{"compound": "GaAs(110) [F-43m]/AlP(110) [F-43m] junction", "method": "r²SCAN+rVV10 with dielectric-dependent hybrid r²SCAN band edges", "remark": "this method missed its lab check", "conduction offset (film less substrate) [eV]": 0.02}
{"compound": "ZrO2 with a Ru3Lu metal gate", "method": "r²SCAN with HSE06 band edges", "remark": "a learned potential made the glass; doubtful", "hole barrier [eV]": 3.883}
{"compound": "GaPO4(01−12)/Bi(0001) interface", "method": "r²SCAN+rVV10", "spacing [Å]": 2.07}
{"compound": "TlAlF4(001) [P4/mmm]/SnO(001) [P4/nmm] junction", "method": "r²SCAN+rVV10 with HSE06 band edges", "valence offset (film less substrate) [eV]": -2.74, "conduction offset (film less substrate) [eV]": 2.28}